Computed values

r2SCAN+rVV10 run on hydroxylated monoclinic HfO2(-111) slab with a terminal OH density of 2.3 nm⁻² and a bridging OH density of 2.3 nm⁻², MoO2Cl2 adsorbed on a full inhibitor layer of butanethiol (bound by BuSH + OH* → C4H9S* + H2O; 3.8 per nm²), 1.31 nm² cell finished: shortest Cl–Hf distance between the molecule and the surface (Cl in the molecule, Hf in the surface) = 2.86 Å, shortest O–Hf distance between the molecule and the surface (O in the molecule, Hf in the surface) = 2.33 Å, closest approach of the molecule's Mo to any inhibitor S atom = 2.43 Å, height of the precursor Mo atom above the topmost heavy atom of the undisturbed layer = -3.3 Å, net Bader charge of the adsorbed molecule = -0.40 e